Computed values

- Pt2ZnGe2 [P-3m1, #164], (10-10)-oriented surface, slab thickness = 11.2 Å: HSE06 hybrid DFT calculated band-gap energy 0.00 eV
- CaAg2In [P63/mmc, #194], (10-10)-oriented surface, slab thickness = 4.1 Å: HSE06 hybrid DFT calculated band-gap energy 0.00 eV